[HSE06 hybrid DFT] α-quartz silica, carbon dopant on a silicon site neighboring a carbon dopant on a silicon site, charge +1, spin 1/2, about C1 symmetry, nucleus: O with 2 Si at 1.60 to 1.61 Å, 2.6 Å from the atom with the most spin: spin-up minus spin-down p occupation in the atom's PAW sphere = 0.013 electrons